DFT results

Ni3FeB2 (C2, No. 5), Zn_Ni defect (next to 4 B, 4 Fe and 7 Ni), 16.7% Zn by r2SCAN => density of states within about 0.4 eV of the Fermi energy 0.475 states/eV per atom, degree of spin polarisation around E_F -27.54 %, total spin moment m_s of the cell 4.968 Bohr magnetons, max. atomic spin moment m_s 2.521 Bohr magnetons
AuCu6Sn5 (Pm), In substituting for Sn (site 4 of 5), 1 in 10 by HSE06 => density of states within about 0.4 eV of the Fermi energy 0.308 states/eV per atom
AuFe4Ta (F-43m, No. 216), In_Au defect, 1 in 4 by MN15-L => density of states within about 0.4 eV of the Fermi energy 0.653 states/eV per atom, degree of spin polarisation around E_F -41.11 %, total spin moment m_s of the cell 36.55 Bohr magnetons, max. atomic spin moment m_s 2.804 Bohr magnetons
ordered Hf0.875Ti0.125C (P4/mmm, No. 123), neutral O_i defect, 32-atom cell by PBEsol (remark: doubtful: the average over energy may be far from the value at the Fermi level itself, and can even change the other way) => density of states within about 0.4 eV of the Fermi energy 0.145 states/eV per atom
rhombohedral Al8Mn5, Nb_Mn defect (next to 7 Al and 5 Mn), 1 in 10 by HSE06 => density of states within about 0.4 eV of the Fermi energy 0.360 states/eV per atom, degree of spin polarisation around E_F -14.22 %, total spin moment m_s of the cell 29.67 Bohr magnetons, max. atomic spin moment m_s 3.815 Bohr magnetons
BaAg2Sb2 (Cmme) by HSE06 => density of states within about 0.4 eV of the Fermi energy 0.248 states/eV per atom
Zr3AlN (Cmcm) by optPBE-vdW => density of states within about 0.4 eV of the Fermi energy 0.632 states/eV per atom
ZrHf4C2N3 (I4mm, No. 107) by HISS => density of states within about 0.4 eV of the Fermi energy 0.199 states/eV per atom